{"compound": "otherwise H-covered Si(001)-2×1", "system": "reaction SnH3* + H* → SnH2* + H2(g) (elimination from an adsorbed fragment; the group's H leaves with the other site's H) at the two atoms of one dimer (Si-SnH3 and Si-H), 2.36 nm² cell", "method": "transition-state theory on HSE06-D3(BJ)//r2SCAN+rVV10", "remark": "not checked against measurements", "common logarithm of the barrier-crossing rate coefficient in s⁻¹ at 400 °C": -1.2, "common logarithm of the barrier-crossing rate coefficient in s⁻¹ at 600 °C": 2.4, "common logarithm of the barrier-crossing rate coefficient in s⁻¹ at 800 °C": 4.6, "common logarithm of the barrier-crossing rate coefficient in s⁻¹ at 1000 °C": 6.2}
{"compound": "HfO2/SiO2 gate stack on Si(110)", "system": "Hf atom (bonded to 6 O at 1.89 to 2.72 Å; 5.2 Å from the defect's centre; 2.2 Å into the amorphous HfO2 from the SiO2/HfO2 interface nearest the channel's lower face) at interstitial H (charge -1; 3.7 Å into the amorphous HfO2 from the SiO2/HfO2 interface nearest the channel's lower face) in a stack", "method": "PBEsol ΔSCF on HSE06 geometries", "remark": "atoms' shifts narrowly missed their lab check; one small model of the interface; includes a wider rearrangement of the stack; without the defect, a final state kept from drawing electrons into an empty level; a final state kept from drawing electrons into an empty level; the frozen core made Hf's shifts 21% too large in test molecules", "Hf 4f core-level shift relative to the same atom in the defect-free structure [eV]": 0.16, "Hf 4f initial-state shift referenced to the same atom without the defect [eV]": 0.19, "final-state (screening) contribution to the Hf 4f binding energy shift relative to the same atom in the defect-free structure [eV]": -0.03}
{"compound": "shorted BaTiO3 FeCAP (P4mm phase, (001) orientation) with RuO2-terminated SrRuO3(001) on both sides", "system": "17 cation planes thick, ending in BaO, cubic perovskite SrRuO3 strained to fit the film, abrupt single-domain model, with La in place of all the outermost cations at its top interface, polarized away from the top interface, reached by spontaneous reversal from the opposite polarity", "method": "r2SCAN+rVV10", "remark": "not checked against measurements; sensitive to spin; a band edge is near the Fermi level in r2SCAN+rVV10, so carriers may spill into the film; sensitive to spin in the reference capacitor", "shift of the top interface's electron barrier from the stoichiometric interface's (with the stoichiometric capacitor polarized the opposite way) [eV]": 0.06}
{"compound": "Ti2AlC (titanium aluminum carbide)", "space_group": "P63/mmc, #194", "system": "Cl bound to the C vacancy", "method": "r2SCAN+rVV10 on rescaled r2SCAN geometries", "remark": "not checked against measurements", "log10 of the vacancy concentration per host atom required to trap 50% of the Cl at 100 °C": -33.6, "log10 of the vacancy concentration per host atom required to trap 50% of the Cl at 400 °C": -18.7, "log10 of the vacancy concentration per host atom required to trap 50% of the Cl at 800 °C": -11.8}
{"compound": "monoclinic ZrO2(-111) with a hydroxylated surface: terminal OH 2.3 nm⁻², bridging OH 2.3 nm⁻², H2O 2.3 nm⁻²", "system": "reaction O-H* + Zr(NMe2)4 → O-Zr(NMe2)3* + HNMe2 (first ligand exchange), 1.33 nm² slab cell", "method": "r2SCAN+rVV10", "remark": "not checked against measurements; includes a rearrangement after desorption; other bonds change too", "desorption energy of the gaseous product [eV]": -0.13}
{"compound": "bare InP(110)", "system": "etch step *InCl2 + Cl2(g) → *InCl2-Cl + Cl (on 1 P), where Cl is shared with In (Cl2 splitting its Cl-Cl bond; once the site has reacted with 2 Cl2), 1.47 nm² cell", "method": "r2SCAN+rVV10", "remark": "the reference surface relaxed to a lower form", "equilibrium length of the newly formed In-Cl bond in the optimized product structure [Å]": 2.55}
{"compound": "amorphous In-Ga-Zn oxide (In:Ga:Zn = 5:1:6)", "system": "O atom (neighbours Zn at 2.04 Å (which has 4 O), In at 2.11 Å (6 O), In at 2.30 Å (6 O), In at 2.36 Å (6 O)), defect-free, quenched sample 7, 1 eV broadening, energy scale calibrated to ZnO's measured peak", "method": "r2SCAN with a full core hole", "remark": "such values missed their lab check; a learned potential made the glass", "X-ray absorption onset E_onset at the O K edge (0.25 Mb criterion) [eV]": 531.32, "center of mass of the O K-edge XAS spectrum between 528 and 548 eV [eV]": 538.15, "O K-edge NEXAFS peak position (1st of 2) [eV]": 533.2, "O K-edge XAS peak position (peak 2 of 2) [eV]": 537.2}
{"compound": "TiH(CH3)Cl2 + H2 → TiH2(CH3)Cl + HCl (gas-phase protonolysis)", "method": "collision-limit rate theory on PBE0-D3(BJ)//ωB97X-D3(BJ)", "remark": "the same calculation in ωB97M-V missed its lab check on rates; no saddle was found, and the real rate may be far lower", "base-10 logarithm of an upper limit to the limiting high-pressure rate constant k_∞ in cm³ molecule⁻¹ s⁻¹ at 100 °C": -35.2, "base-10 logarithm of an upper limit to the limiting high-pressure rate constant k_∞ in cm³ molecule⁻¹ s⁻¹ at 200 °C": -29.4, "base-10 logarithm of an upper limit to the limiting high-pressure rate constant k_∞ in cm³ molecule⁻¹ s⁻¹ at 300 °C": -25.6, "base-10 logarithm of an upper limit to the limiting high-pressure rate constant k_∞ in cm³ molecule⁻¹ s⁻¹ at 400 °C": -23.0}
{"compound": "Zr at the [-111] Σ13 (431) symmetric tilt grain boundary in fcc Cu", "system": "areal solute density 1/0.98 nm⁻²", "method": "DFT-r2SCAN", "remark": "not checked against measurements", "E(solute at its most stable site on either fracture surface) − E(solute on a substitutional site in bulk Cu) [eV]": -0.52}
{"compound": "the aqueous reaction HCl + Ga(OH)2(NHGaF(OH)(H2O))(H2O) → Ga(OH)2(NH2)(H2O) + GaFCl(OH)(H2O)", "system": "undissociated molecules at 1 mol/L in pure water, no explicit solvent", "method": "ωB97M-V/SMD//B3LYP-D4", "remark": "checked against only a few measurements", "change in Gibbs energy on reaction at 25 °C [kJ mol⁻¹]": -65.8, "electronic energy difference ΔE_el (products minus reactants) [kJ mol⁻¹]": -58.0}
{"compound": "borosilicate glass with a 4:15 molar ratio of boron to silicon (model composition Si30B8O72)", "system": "one H2O molecule", "method": "r2SCAN on r2SCAN+rVV10 geometries", "remark": "not checked against measurements; the glass is a bond-switching model; in some cells what the saddle joins is unconfirmed, or the barrier is only a lower bound for its path, or a lower path may be missing", "overall permeation barrier along the optimal minimum-energy path (MEP) through the glass, referenced to the isolated gas species (5-cell median) [eV]": 0.32, "median of E_TS − E_min for diffusion over 5 cells (TS: highest point of the easiest path through the glass, min: lowest-energy site) [eV]": 0.95}
{"compound": "a-GaZnO (Ga:Zn = 1:1)", "system": "Zn atom (bonded to 4 O; 3.80 Å from the defect) at an O vacancy (charge +2; the missing O was bonded to 3 Ga; nearest metals Ga at 1.8 Å, Ga at 1.8 Å, Ga at 2.3 Å, Zn at 3.3 Å and Zn at 3.4 Å)", "method": "LAK on r2SCAN geometries", "remark": "such values missed their lab check; a learned potential made the glass; includes a lasting rearrangement of the glass", "QCC C_Q for Zn-67 [MHz]": 12.6}